DFT results

TaMo2CN2 [#156]
functional: PET-OMat-S (machine-learned potential)
V/N: 10.6 A^3/atom

Mo3WTe8 [Imm2], -0.75% biaxial strain in the (010) plane
functional: rev-vdW-DF2
V/N: 25.1 A^3/atom

AuAlGeSe4 [#82]
functional: MS2
V/N: 24.6 A^3/atom

Fe3Pd2Ni [#74]
functional: PET-OMat-S (machine-learned potential)
V/N: 13.0 A^3/atom

CeNF [#166]
functional: MACE-MPA-0 (machine-learned potential)
V/N: 14.7 A^3/atom

W3CAs [Cmcm]
functional: r²SCAN
V/N: 13.7 A^3/atom

W5Sn [#65]
functional: SOGGA
V/N: 16.2 A^3/atom

Zr7Mo [#139]
functional: EAM (force field)
V/N: 21.9 A^3/atom

Ba4NiAgO8 [#65], uniaxial [100] strain of -2%
functional: r²SCAN
V/N: 15.2 A^3/atom

ZnInGaSnN4 [#39], Cm chemical order, 100% hetero-pairs
functional: GGA-PBEsol
V/N: 13.4 A^3/atom

TiFeBC [#129]
functional: MACE-MPA-0 (machine-learned potential)
remark: not the ground state
V/N: 9.5 A^3/atom

ordered MgS0.2Se0.2Te0.6 [#160], uniaxial [1-100] strain of -2.4%
functional: MACE-MPA-0+D3(BJ) (machine-learned potential)
V/N: 29.2 A^3/atom